Calculated properties

[MACE-MPA-0 (machine-learned potential)] Li4H3O3I (space group P21/m): wavenumber of the lowest-lying optical phonon at the Brillouin zone centre (negative if imaginary) = 39.22 1/cm